| Compound | Space group | Method | Theoretical energy gap [eV] |
|---|---|---|---|
| LiBeBi | P4/nmm | GGA-PBEsol | 0.34 |